aqueous [Au(HSO4)(H2O)3]²⁺, square planar, singlet, ligand bound by 1 sulfuryl O, protonated at sulfuryl O; ligand, in any protonation state: sulfate by ωB97M-V/SMD//B3LYP-D4 with no outer waters -> intrinsic atomic orbital charge on Au 1.59 e, intrinsic atomic orbital charge on the hydrogen sulfate ligand -0.5 e, mean intrinsic atomic orbital charge per water ligand 0.30 e, intrinsic atomic orbital charge on the most positive H 0.481 e